{"formula": "isolated W adatom on 2 ML of pseudomorphic Mo on Ta(110)", "xc": "r²SCAN+rVV10", "remark": "this method missed its lab check on metal adatoms; the added element's arrangement is assumed", "adatom binding energy relative to the free atom (negative = bound) [eV]": -6.344}
{"formula": "metal-insulator-metal stack (amorphous Al₂O₃, TaN(001) electrodes, O excess of 4.8 atoms/nm²)", "case": "N atom (bonded to 6 Ta at 2.19 to 2.29 Å; 3.1 Å from the defect's centre; 2.3 Å into the electrode from the electrode's outer plane) at an N vacancy (in the electrode's outer plane) in a stack", "xc": "PBEsol ΔSCF on r²SCAN geometries", "remark": "atoms' shifts narrowly missed their lab check; one small model of the interface; the stack has a lower, rebuilt form", "N 1s BE (vs. EF, calibrated to one measured line) [eV]": 398.16, "N 1s XPS peak shift on the binding-energy scale, measured from the mean position inside the defect-free electrode [eV]": -0.27, "initial-state part of ΔEB(N 1s) w.r.t. the mean EB of interior electrode sites with the defect absent [eV]": -0.20, "final-state contribution to the N 1s core-level shift relative to the mean line inside the electrode without the defect [eV]": -0.07}
{"formula": "fluorine impurity at the CSL Σ9 (114)[11̄0] symmetric tilt boundary in fcc copper", "case": "one segregated atom for every 1.08 nm² of boundary", "xc": "RPBE", "remark": "the same calculation in r2SCAN missed its lab check", "minimum segregation energy over all sites, relative to a substitutional site in bulk Cu (negative if bound) [eV]": -0.40}
{"formula": "gallium zinc oxide (amorphous, 1 Ga per 1 Zn)", "case": "H atom (of a hydroxyl; nearest O at 0.966 and 2.50 Å; its O has Ga at 1.87 Å (which has 4 O), Zn at 2.00 Å (4 O)) at interstitial H (charge +1; as a hydroxyl; nearest metals Ga at 2.4 Å, Zn at 2.6 Å, Ga at 3.2 Å, Zn at 3.4 Å and Zn at 3.6 Å)", "xc": "LAK on r²SCAN geometries", "remark": "such values missed their lab check, which had only other elements; a learned potential made the glass; includes a lasting rearrangement of the glass", "²H quadrupole coupling C_Q (eQV_zz/h) [MHz]": 0.302, "asymmetry parameter η of the electric field gradient tensor": 0.06}
{"formula": "Ru(0001) with no preadsorbed species", "case": "band of the antisymmetric C-H stretch of CH3 bonded to Pt (6 modes per cell) at the reacting site after the step Pt(MeCp)Me3 → C9H15Pt* + H* (Pt(MeCp)Me3 dissociates at a C-H bond of the ring's methyl), 1.0 nm² supercell", "xc": "r²SCAN+rVV10", "remark": "not checked against measurements; the product may have lower forms", "IIR per cell (E ⊥ surface) [km/mol]": 42}
{"formula": "zinc-blende GaSb", "sg": "F-43m", "case": "interstitial H, charge +1", "xc": "r2SCAN", "remark": "rough, as an atom is too loosely held to be harmonic", "radial force constant of the shortest H–Sb pair [eV/Å²]": 8.1, "radial force constant of the shortest H–Ga pair [eV/Å²]": 1.7, "radial force constant kr between H and each of the 2nd to 4th closest neighbouring Sb atoms [eV/Å²]": 0.4, "radial force constant kr between H and each of the 2nd to 4th closest neighbouring Ga atoms [eV/Å²]": 0.2}
{"formula": "single Cu adatom on Al(111) with 0.25 ML Pd substituted into the top layer", "xc": "transition-state theory on r²SCAN+rVV10", "remark": "not checked against measurements; the adatom is metastable, as it's lower once it enters or rearranges the surface; a lower route may have been missed; the adatom is partly embedded, or the surface buckles under it; probably depends on the cell's size; the added element's arrangement is assumed; the prefactor is assumed, and may be tenfold off", "site-exchange rate per path with a top-layer atom, 25 °C [s⁻¹]": 2.7e+06, "site-exchange rate per path with a top-layer atom, 100 °C [s⁻¹]": 4.9e+07, "site-exchange rate per path with a top-layer atom, 250 °C [s⁻¹]": 1.3e+09, "site-exchange rate per path with a top-layer atom, 400 °C [s⁻¹]": 8.1e+09}
{"formula": "a free-standing (110) film of 4 cation layers cut from rutile (P42/mnm) GeO2", "case": "2×1 cell, with 4 HF taken up on each face per 36 Å² cell", "xc": "one-shot HSE06 on r²SCAN+rVV10 orbitals and geometries", "remark": "not checked against measurements; some molecules are loosely bound and turn easily; sensitive to the arrangement of H; the k-mesh can miss a band edge", "Eea relative to the bulk conduction-band edge (mean of both sides) [eV]": 5.71}
{"formula": "hexagonal La₂O₃", "sg": "P3̄m1, no. 164", "case": "Y-vacancy pair (Y_La–V_O), charge -1, spin 1/2, on the O site with 6 La at a mean 2.73 Å, about C1 symmetry, nucleus: Y with 6 O at 2.22 to 3.05 Å, part of the defect, 5.19 Å from the atom with the most spin", "xc": "HSE06", "remark": "this charge is never the stable one; the defect's images may have set the spin's place; the isotropic part lacks core polarization", "⁸⁹Y isotropic hyperfine coupling constant [MHz]": -1.85, "axial component b of the ⁸⁹Y hyperfine tensor (where A∥ = a + 2b) [MHz]": -0.99}
{"formula": "a single B adatom on monolayer 1T-HfS2", "xc": "rev-vdW-DF2", "remark": "not checked against measurements", "adatom binding energy relative to the free atom (negative = bound) [eV]": -3.442}
{"formula": "fluorinated monoclinic HfO₂(1̄11) at a coverage of 18.3 F nm⁻²", "case": "recoil ejection of HfF from the surface, 22.28 eV recoil along the outward surface normal applied to HfF as a unit, bridging ligands included, 3 Hf-O, 3 Hf-F and 1 F-Hf surface bonds, Hf 2.23 Å beneath the topmost atom, 1.31 nm² supercell, T = 0 K, single MD trajectory, fragment taken as the kicked atoms with any ligands carried along, less any that detached", "xc": "r²SCAN molecular dynamics", "m_sph of the departing fragment at t = 103.39 fs [μ_B]": 0.00, "m_sph of the departing fragment at t = 127.19 fs [μ_B]": 0.00, "m_sph of the departing fragment at t = 151.1 fs [μ_B]": 0.00, "m_sph of the departing fragment at t = 179.19 fs [μ_B]": 0.00, "m_sph of the departing fragment at t = 206.18 fs [μ_B]": 0.00, "m_sph of the departing fragment at t = 233.1 fs [μ_B]": 0.00}
{"formula": "Ti5Si3", "sg": "P63/mcm", "case": "K migration by the vacancy mechanism, on Ti's site, paired with a vacancy of Ti", "xc": "RPBE on r²SCAN geometries", "remark": "not checked against measurements", "solute–vacancy binding energy (positive = attractive) [eV]": 0.49}
{"formula": "the gas-phase silylation TaH3Cp2 + SiH4 → TaH3(SiH3)Cp + CpH", "xc": "PBE0-D3(BJ)//ωB97X-D3(BJ)", "remark": "not checked against measurements", "ΔrH(298 K) [kJ/mol]": 257.6}
{"formula": "In-Ga-Zn oxide (amorphous, 2:1:3 metal atomic ratio)", "case": "O atom (bonded to 2 In and 1 Zn at 1.93 to 2.14 Å), quenched structure 3, no defects", "xc": "HSE06 on r²SCAN geometries", "remark": "such values missed their lab check; a learned potential made the glass", "¹⁷O quadrupolar coupling constant C_Q [MHz]": 4.71}
{"formula": "Ti2AlC", "sg": "P63/mmc", "case": "La on Al's site", "xc": "PBEsol on r²SCAN geometries", "remark": "not checked against measurements", "dissolution energy of La with elemental bulk La and Al as reference states [eV]": 1.79}
{"formula": "wurtzite AlN", "case": "Hf-vacancy pair (Hf_Al–V_N), charge 0, spin 1, about Cs symmetry, nucleus: Hf with 4 N at 2.07 to 2.90 Å, part of the defect and with the most spin", "xc": "HSE06", "spin-up minus spin-down electron count in the atom's Voronoi cell [electrons]": 0.684, "net s-electron spin within the atom's projector augmented-wave sphere [electrons]": 0.004, "local p-channel spin population (PAW-sphere projection) [electrons]": 0.028, "d-projected spin magnetization within the atom's PAW sphere [electrons]": 0.413}
{"formula": "bare (111)-oriented rhodium surface", "case": "surface Rh atom (bonded to 9 Rh, and to C of the adsorbate; 0.1 Å above the adsorbate-free surface's top heavy atom) beside reacted RuCp2 (split into C5H5Ru (on Rh) and C5H5 (on Rh)), at a coverage of 1.01/nm²", "xc": "r²SCAN+rVV10", "remark": "other products may be lower", "minimum Rh–Rh bond length [Å]": 2.58, "longest Rh–Rh bond [Å]": 2.74, "length of the Rh-C bond to the adsorbed species [Å]": 2.11}
{"formula": "a-InGaZnO₄ with 6.9 surface OH sites per nm²", "case": "band of the umbrella of CH3 bonded to Sn (3 modes per cell) at the reacting site before the step O-SnMe3* + H2O → O-SnMe2(OH)* + CH4 (earlier: SnMe4 binds at O-H and loses Me as CH4), 1.2 nm² supercell", "xc": "r²SCAN+rVV10", "remark": "such values missed their lab check in r2SCAN+rVV10; one small patch, and a learned potential made the glass", "mean harmonic wavenumber weighted by IR intensity [cm^-1]": 1191, "harmonic frequency ω of the deuterated analog (D for H) [cm^-1]": 923}
{"formula": "the reaction IrCl(CO)3* → Ir(CO)3* + Cl* on Si-terminated IrSi(011) (axes b < a < c) precovered with 7.6 Si per nm²", "case": "1.57 nm² cell", "xc": "rev-vdW-DF2", "remark": "this method missed its lab check on clean surfaces' barriers; an adsorbed state may be short-lived; it may split as it lands; no saddle, as the path falls straight to the products; the top lies below the separated reactants or products", "E_max(proposed path) − E(adsorbed reactant) [eV]": -0.07}
{"formula": "Si(111), with one OH on each top Si atom", "case": "band of the Si-O stretch of OH bonded to Hf and Si (2 modes per cell) at the reacting site after the step O-H* + HfCl4 → O-HfCl3* + HCl, 1.2 nm² cell", "xc": "PBEsol", "remark": "an idealized termination; the product may have lower forms", "mean bond distance of the stretching bonds [Å]": 1.735}
{"formula": "clean (110) surface of InP", "case": "surface In atom (bonded to 3 P, and to N of the adsorbate; 0.3 Å below the adsorbate-free surface's top heavy atom) beside intact adsorbed HfCp(NMe2)3, at a coverage of 0.68/nm²", "xc": "HSE06 ΔSCF on r²SCAN+rVV10 geometries", "remark": "its lab check passed, but had no case like this", "In 3d5/2 chemical shift referenced to the substrate's own In 3d5/2 line [eV]": -0.08}
{"formula": "Q³ α-cristobalite SiO₂(101) surface (4.9 SiOH nm⁻²)", "case": "band of the bend of OH bonded to Hf and Si (mixed with the Si-O stretch of O bonded to Hf and Si; 2 modes per cell) at the reacting site after the step O-HfCl3* + MeNH2 → O-HfCl2(NHMe)* + HCl (earlier: HfCl4 binds at O-H and loses Cl as HCl), 1.6 nm² supercell", "xc": "PBEsol", "remark": "not checked against measurements; another conformer than in r2SCAN+rVV10; the product may have lower forms", "IIR per cell (E ⊥ surface) [km/mol]": 450}
{"formula": "InP (F-43m) with Sn on 6.25% of the P sites (1.2×10²¹ cm⁻³)", "case": "periodic array of neutral dopants, at the undoped r2SCAN+rVV10 lattice, no spin-orbit coupling", "xc": "LAK on r²SCAN geometries", "remark": "not checked against measurements; its carriers are neither clearly free nor bound", "doping-induced shift of the lowest level of the split conduction band edge [eV]": 0.133, "spectral weight of the lowest sublevel of the split CBM [%]": 87, "shift of the second-lowest split CBM level upon doping [eV]": 0.851, "CB-edge spectral weight in the 2nd-lowest split level [%]": 8}
{"formula": "NiSi₂", "sg": "Fm3̄m, no. 225", "case": "Zn-on-Ni substitution", "xc": "PBEsol on r²SCAN geometries", "remark": "not checked against measurements", "dissolution energy of Zn with elemental bulk Zn and Ni as reference states [eV]": 3.15}
{"formula": "ZrC", "sg": "Fm3̄m, no. 225", "case": "Ni-on-Zr substitution", "xc": "optB86b-vdW on r²SCAN geometries", "remark": "not checked against measurements", "dissolution energy of Ni with elemental bulk Ni and Zr as reference states [eV]": 5.98}
{"formula": "third transition state in the aqueous cleavage of the Si-Si bond of Si(OH)3-Si(GeH3)3 (a cluster model of SiGe) by HF2⁻", "case": "3 further explicit waters, etchant at 1 mol/L, associative path; at this point: 2 H transfers", "xc": "ωB97M-V/SMD//B3LYP-D4", "IAO net charge q(Si) of the central atom [e]": 1.99, "IAO-derived partial atomic charge on the Si being displaced [e]": -0.22}
{"formula": "amorphous phase of MgSiO₃", "case": "reaction Mg-O + NH3 → Mg-NH2 + H-O of one molecule with one Mg-O bond, attack at Mg in 6-fold O coordination, breaking a typical 2.19 Å bond to O, which has 1 Si and 3 Mg nearest neighbors and bond angles of 90°, 90° and 99° with that bond", "xc": "r²SCAN on r²SCAN+rVV10 geometries", "remark": "the same calculation in r2SCAN+rVV10 missed its lab check on reaction energies; a learned potential made the glass; other bonds change too; the search is unsure in glasses with a metal", "reaction energy ΔE referenced to the isolated molecule and the bare glass, negative if favorable [eV]": 1.51}
{"formula": "interstitial F in amorphous In-Zn oxide (In:Zn = 2:1)", "case": "at a site where it rests at charge -1 as a fluoride ion, with F bonded to Zn at 2.16 Å, In at 2.25 Å, In at 2.35 Å, Fermi level at the conduction band minimum, against ½F2", "xc": "r2SCAN", "remark": "a learned potential made the glass; not checked against measurements; one site in one model; includes a lasting rearrangement of the glass", "energy required to form the defect in charge state -1 [eV]": -3.08}
{"formula": "hydroxylated β-Ga₂O₃(010) (5.8 terminal OH/nm², 5.8 bridging OH/nm²)", "case": "surface Ga atom (bonded to 4 O, and to N of the adsorbate; 1.9 Å below the adsorbate-free surface's top heavy atom) beside the adsorbed product of the step OH* + NH3 → NH2* + H2O, at a coverage of 0.73/nm²", "xc": "r²SCAN+rVV10", "remark": "the product may have lower forms", "shortest Ga-O bond distance [Å]": 1.88, "longest Ga-O bond distance [Å]": 2.09, "length of the Ga-N bond to the adsorbed species [Å]": 1.91}
{"formula": "Hf-on-Zn substitutional defect near the amorphous HfO₂/amorphous InGaZn₄O₇ heterointerface", "case": "d = 7.0 Å from interface 1 into a-InGaZn₄O₇, local coordination 4 × O", "xc": "HSE06", "remark": "one site in one model; shallow levels aren't counted", "stable charge state q for any EF in the a-InGaZn₄O₇ gap [e]": 2}
{"formula": "Sb_2 on F-terminated TiN(111), F filling every site of the next N layer", "case": "most stable 3D or vertical isomer", "xc": "r²SCAN+rVV10", "remark": "an idealized termination", "minimum Sb-Sb interatomic distance in the cluster [Å]": 2.48, "shortest distance to a surface F atom [Å]": 3.51, "net atomic charge summed over the cluster, Bader method [e]": 0.04, "cluster-projected net spin moment, Hirshfeld scheme [μ_B]": 0.0, "energy to detach the cluster from the support with its shape held frozen (positive if bound) [eV]": 0.22}
{"formula": "Ta₂Si", "sg": "I4/mcm, no. 140", "case": "suspended (100)-oriented film, 0.41 nm in thickness,, 4 atomic layers, symmetric Si termination", "xc": "r2SCAN", "density of states at the Fermi level [states/(eV atom)]": 0.880}